{"formula": "Cu13Be3Ge2", "sg": "P-6m2", "case": "(0001) facet", "xc": "RPBE", "RPBE adsorption energy of Cl [eV]": -0.98, "ΔE_OH* (RPBE) [eV]": -1.43, "RPBE adsorption energy difference ΔE_Cl − ΔE_OH [eV]": 0.45}
{"formula": "B20 PtAl", "sg": "P2_13", "case": "(100) facet", "xc": "RPBE", "RPBE adsorption energy of Cl [eV]": -1.01}
{"formula": "Mg4BeGa4", "sg": "C2/m", "case": "(20-1) facet, slab: large", "xc": "RPBE", "RPBE adsorption energy of Cl [eV]": -1.70, "ΔE_OH* (RPBE) [eV]": -1.17, "RPBE adsorption energy difference ΔE_Cl − ΔE_OH [eV]": -0.53}
{"formula": "T-phase Mg8Zn9Al3", "case": "(100) facet", "xc": "RPBE", "RPBE adsorption energy of Cl [eV]": -1.56, "ΔE_OH* (RPBE) [eV]": -1.33, "RPBE adsorption energy difference ΔE_Cl − ΔE_OH [eV]": -0.23}
{"formula": "Co5Ga4Sb2", "sg": "C2/m", "case": "(001) facet, slab: large", "xc": "RPBE", "remark": "relaxed again into space group R-3m, with a volume 11% larger than its try's", "RPBE adsorption energy of Cl [eV]": -0.02}
{"formula": "La3Pd3O11", "sg": "Pn-3", "case": "(100) facet", "xc": "RPBE", "RPBE adsorption energy of Cl [eV]": -0.23}
{"formula": "RuGa2Al4", "sg": "Cmcm", "case": "slab: large", "xc": "RPBE", "RPBE adsorption energy of Cl [eV]": -1.44}
{"formula": "TiGeSb", "sg": "P4/nmm", "case": "(100) facet, slab: large", "xc": "RPBE", "RPBE adsorption energy of Cl [eV]": -1.72}
{"formula": "TiBeSi", "sg": "P63/mmc", "case": "(10-14) surface, slab: large", "xc": "RPBE", "RPBE adsorption energy of Cl [eV]": -2.07, "ΔE_OH* (RPBE) [eV]": -1.83, "RPBE adsorption energy difference ΔE_Cl − ΔE_OH [eV]": -0.24}
{"formula": "Co4Ge3Si", "sg": "R3", "case": "slab: large", "xc": "RPBE", "RPBE adsorption energy of Cl [eV]": -0.50, "ΔE_OH* (RPBE) [eV]": -0.31, "RPBE adsorption energy difference ΔE_Cl − ΔE_OH [eV]": -0.19}
{"formula": "PdRhO4", "sg": "P2/m", "case": "(10-1) facet", "xc": "RPBE", "RPBE adsorption energy of Cl [eV]": 0.62}
{"formula": "Mo5Al22", "sg": "Fdd2", "case": "(010) facet", "xc": "RPBE", "RPBE adsorption energy of Cl [eV]": -1.37}